DFT results

At the r2SCAN+rVV10 level, the reaction Mg-O + NH3 → Mg-NH2 + H-O of one molecule with one Mg-O bond in CaMgSi2O6 with an amorphous structure (at one 1.99 Å bond picked as typical, with the attacked Mg bonded to 5 O, and the leaving O to 1 Si, 1 Mg and 1 Ca at angles of 101° and 114° to the bond, in the product) (remark: a learned potential made the glass; other bonds change too; the product is barely a minimum) shows a Bader atomic charge Q of the attacked magnesium centre of 1.67 e, an atoms-in-molecules (AIM) net charge of the leaving oxygen of -1.51 e, a partial charge (Bader) on the molecule's N of -1.55 e and a Bader charge of the transferred hydrogen of 0.62 e.